| crystal | system | method | bond order (Wiberg) of the Ge–H linkage to the departing fragment | IAO partial charge of the central Ge [e] | net atomic charge of the leaving H from IAO population analysis [e] |
|---|---|---|---|---|---|
| intermediate in the aqueous cleavage of the Ge-H bond of Ge(SiH3)(OH)2-H (a cluster model of SiGe) by water | 3 further explicit waters, in pure water, associative path; at this point: adduct | ωB97M-V/SMD//B3LYP-D4 | 0.89 | 0.98 | -0.13 |